Q: What does r2SCAN+rVV10 give for hexagonal perovskite Ba₃MgO₉Sb₂?
A: The crystal cohesive energy is 5.26 eV/atom.

Q: What does AFQMC give for zinc blende aluminum arsenide (using the r²SCAN-relaxed structure)?
A: The crystal cohesive energy is 3.90 eV/atom.
When it is measured, the cohesive energy is 179 kcal/mol (zincblende).

Task: estimate the r2SCAN+rVV10 result for L12 CrPt3 (space group Pm-3m).
Answer: crystal cohesive energy 5.86 eV/atom

Task: estimate the r²SCAN result for ottemannite tin sesquisulfide.
Answer: crystal cohesive energy 3.54 eV/atom

Task: estimate the r2SCAN+rVV10 result for orthorhombic FeLuO₃.
Answer: crystal cohesive energy 6.45 eV/atom

Q: What does r²SCAN give for rutile-type iron(II) fluoride?
A: The crystal cohesive energy is 4.50 eV/atom.
In experiments on FeF2 (P42/mnm), the cohesive energy is 4.29 eV per atom (heats of formation).

Q: What does r2SCAN+rVV10 give for chromium gallium carbide (space group P6₃/mmc, #194)?
A: The crystal cohesive energy is 4.68 eV/atom.

Task: estimate the r2SCAN+rVV10 result for Tl2Te3 (space group Cc).
Answer: crystal cohesive energy 2.62 eV/atom

Q: What does r²SCAN give for chromium(III) fluoride (space group R3̄c, #167)?
A: The crystal cohesive energy is 4.64 eV/atom.
Measurements on CrF3 (R-3c) find a cohesive energy of 4.35 eV per atom (heats of formation).

Q: What does r2SCAN+rVV10 give for monoclinic gallium telluride?
A: The crystal cohesive energy is 3.18 eV/atom.

Q: What does r2SCAN+rVV10 give for tarapacaite (potassium chromate)?
A: The crystal cohesive energy is 4.61 eV/atom.

Q: What does RPA give for rock-salt BaO (space group Fm-3m) (on the r2SCAN structure)?
A: The crystal cohesive energy is 4.93 eV/atom.
In the lab, it shows a cohesive energy of 5.095 eV per atom (rock salt).